DFT results

- β-Ge2Hg3K2S8, temp. 300 K: r2SCAN+rVV10 lattice thermal conductivity κL in the a direction 0.94 W m⁻¹ K⁻¹, phonon thermal conductivity along b 0.64 W m⁻¹ K⁻¹, lattice thermal conductivity along the c axis 0.87 W m⁻¹ K⁻¹